Computed values

According to WC, Cu$_5$PdTi$_2$ [I4/mmm, no. 139] (remark: doubtful: it includes the strain energy of another functional's geometry) has a mixing energy relative to TiPd$_3$ and TiCu$_3$ in the Pm-3m structure of 14.86 meV/atom.